First-principles data

1. LiCuO2 [C2/m]: HSE06 hybrid DFT calculated band gap Eg 2.42 eV
2. SbBrF2 [C2]: r²SCAN+D4 calculated minimum vertical gap between the valence and conduction bands 4.25 eV
3. SrRu3Rh3As4 [P-6m2]: DFT (PBE) modulus of elasticity in shear 79 GPa, Young's modulus of elasticity 206 GPa
4. LaMnPO [P4/nmm]: r2SCAN meta-GGA volume per atom 18.2 Å³ per atom
5. Na3La2YGe3 [Amm2]: r2SCAN meta-GGA modulus of elasticity in shear 32 GPa, Young's modulus of elasticity 80 GPa
6. LaYCoAlO6 [P2_1]: r²SCAN+U mass per unit volume 6.41 g/cc
7. Y2Ni2Sn [Immm]: DFT (PBE) heat of formation -0.60 eV per atom
8. PaRu2Al [Fm-3m]: r2SCAN meta-GGA bulk elastic modulus 193 GPa
9. cesium tetrathiotungstate [Ama2]: HSE06 hybrid DFT calculated minimum vertical gap between the valence and conduction bands 3.19 eV
10. Ba2CeMoO6 [I4/m]: a test of r²SCAN+U's magnetic order (no splitting calculated) average altermagnetic spin splitting (HSE06) 0.000 eV
11. indium manganite [R3]: r²SCAN+U total magnetic moment per atom 0.80 μ_B/atom
12. Y3AlI3 [P-31m]: r2SCAN meta-GGA total magnetic moment per atom 0.00 μ_B/atom
13. Sr2ZnReO6 [I4/m]: DFT (PBE) maximum atomic magnetic moment μ_max 0.44 μB, spontaneous magnetization 0.09 T, spin polarization ratio at the Fermi energy (absolute value) 100 %, energy advantage of parallel spin alignment over the best alternative arrangement 26 meV per magnetic atom
14. Ni2F5 [C222_1]: r²SCAN+U mass per unit volume 4.76 g/cc, decomposition energy (negative if stable) 27 meV/atom
15. Hg3Cl2 [Pa-3]: r²SCAN+rVV10 total magnetic moment per atom 0.00 μ_B/atom
16. scheelite-type barium tungstate [I4_1/a]: G0W0 with spin-orbit coupling calculated band gap Eg 7.25 eV